Calculated properties

Within AM05, yttrium diselenide (YSe₂) (P4/nmm, #129) is found to have a DOS near E_F (about ±0.2 eV) of 0.157 states/eV per atom.

AuV₈ (I4/mmm, #139) (+2% [001] uniaxial strain) was studied in SCAN+rVV10, where its DOS near E_F (about ±0.2 eV) equals 0.958 states/eV per atom.

Al₃Au₃ScZr₂ (Amm2, #38) ((001) biaxial strain, ε = +2%) was studied in r2SCAN, where its DOS near E_F (about ±0.2 eV) equals 0.398 states/eV per atom, its strain energy per atom equals 9.607 meV atom⁻¹ and its average in-plane stress (tensile positive) equals 3.932 GPa.

Within PBEsol, Co₂TaTi₅ (P-4m2, #115) is found to have a DOS near E_F (about ±0.2 eV) of 1.361 states/eV per atom.

Ba2IrNiCd4 (Amm2) was studied in r2SCAN, where its DOS near E_F (about ±0.2 eV) equals 0.525 states/eV per atom.

Within r2SCAN-L, Ga₂Ti (Cmmm, #65) is found to have a DOS near E_F (about ±0.2 eV) of 0.404 states/eV per atom.

B₂Ga₂N₃P (R3m, #160) was studied in rev-vdW-DF2, where its DOS near E_F (about ±0.2 eV) equals 0.167 states/eV per atom.

Within OFR2, LaNiAl (C2/m) is found to have a DOS near E_F (about ±0.2 eV) of 0.501 states/eV per atom.